Calculated properties

At the DFT-PBEsol level, Ga diffusion in the fcc Ir matrix, away from grain boundaries (remark: the same calculation in r2SCAN missed its lab check) shows a vacancy-mediated migration barrier of substitutional Ga on Ir sites, as an Ga–vacancy pair of 2.54 eV.